Q: What does HSE06 hybrid DFT give for La2Ni2Zn in Immm (r2SCAN structure, axes a < b < c)?
A: The product ρλ of resistivity and mean free path (constant mean free path, along a) is 14.0 ×10⁻¹⁶ Ω m², the product ρλ of resistivity and mean free path (constant mean free path, along b) is 15.8 ×10⁻¹⁶ Ω m², the product ρλ of resistivity and mean free path (constant mean free path, along c) is 30.3 ×10⁻¹⁶ Ω m² and the product ρλ of resistivity and mean free path (constant mean free path, from the conductivity's mean over directions) is 17.9 ×10⁻¹⁶ Ω m².

Task: estimate the r2SCAN+rVV10 result for wurtzite MgO with 6 Be for Mg in 16 formula units (one quasirandom arrangement, vanishing stress tensor, sp. gr. P1) (remark: not checked against measurements; the wurtzite cell's phonons weren't tested).
Answer: shortest lattice constant 3.058 Å, middle lattice constant 3.148 Å, longest lattice constant 4.651 Å, volume per formula unit 19.51 Å³ and largest displacement from an ideal site 1.39 Å

Q: What does PBEsol on r2SCAN+rVV10 geometries give for a free-standing (01-12) film of 8 cation layers cut from α (corundum, R-3c) Al2O3 (indexed on a 4.8 × 4.8 × 13.0 Å cell, with 2 H2O taken up on each face per 24 Å² cell) (remark: not checked against measurements; sensitive to the arrangement of H)?
A: The magnitude of the difference between its faces' vacuum levels is 0.01 eV.

Q: What does optB88-vdW//r2SCAN+rVV10 give for an inhibitor layer of butanethiol (bound by BuSH → C4H9S* + ½ H2) on clean (0001) facet of Ru (1.57 nm² surface unit cell) (remark: r2SCAN+rVV10 missed its lab check on layers' densities and losses)?
A: The reaction energy per added molecule (from 4.4 to 5.1 per nm²) is -1.73 eV, the reaction energy per added molecule (from 5.1 to 5.7 per nm²) is -1.90 eV and the reaction energy per added molecule (from 5.7 to 6.3 per nm²) is -0.03 eV.

Q: What does r2SCAN meta-GGA give for a Ga atom (bonded to 4 O at 1.84 to 1.87 Å) in amorphous InGaZnO4 of low density (5.53 g/cm³) (defect-free, quenched sample 8) (remark: such values missed their lab check; a learned potential made the glass)?
A: The quadrupole coupling C_Q of ⁷¹Ga is 11.5 MHz and the field-gradient asymmetry η is 0.59.

Task: estimate the ωB97X-D3(BJ) result for the insertion channel of the gas-phase SiF$_2$ + Ga(CH$_3$)$_3$ reaction leading to Ga(SiF$_2$CH$_3$)(CH$_3$)$_2$.
Answer: Hirshfeld charge on the Ga in the product 0.43 e and Hirshfeld charge on the Si in the product 0.36 e

Q: What does r2SCAN+rVV10//PBE0-D3(BJ) give for the gas-phase reaction CH3C(CH2)NH2 → CH2C(CH2)NH2 + H (remark: not checked against measurements)?
A: The reaction enthalpy at 298 K is 351.8 kJ/mol.

Q: What does HISS give for amorphous indium zinc oxide (5:1 In:Zn) with one O replaced by N (site average) (remark: a learned potential made the glass; not checked against measurements, and a related check on crystals missed; a single hole may be bound too weakly)?
A: The effective correlation energy U is 0.18 eV.